Computed values

r2SCAN predicts that H_i near the m-HfO$_2$(001)/a-SiO$_2$ interface (1.6 Å from interface 1 in a-SiO$_2$, bonded to 1 O for q = +1 and to 1 Si for q = -1) (remark: one site in one model; a metastable level in HSE06; includes a wider rearrangement of the stack; the H stays a proton, with its electrons on the stack's own atoms; the same calculation in HSE06 missed its lab check) has a 0/-1 transition energy with respect to the valence-band top of monoclinic HfO$_2$ of 2.32 eV.